{"compound": "Ag2 Hf1 S2 Te1", "space_group": "C2/m, monoclinic", "method": "r2SCAN", "energy of formation [eV per atom]": -0.78}
{"compound": "Ir1 Ni2 Rh1", "space_group": "I-4m2, tetragonal", "method": "SevenNet-0 (machine-learned potential)", "energy of formation [eV per atom]": 0.01}
{"compound": "Tl2HgSiTe4", "space_group": "I-42m", "method": "LDA", "remark": "doubtful: it includes the strain energy of another functional's geometry", "energy of formation [eV per atom]": -0.16}
{"compound": "Ge4 Hg1 Pb1 Se4 Te2", "space_group": "Cm, monoclinic", "method": "PBEsol", "energy of formation [eV per atom]": -0.20}